rhombohedral Au2 Sb2 Sn1 [R-3m, #166] was studied in HSE, where its mean density of states in a window of roughly ±0.2 eV centred on E_F equals 0.403 states/eV per atom.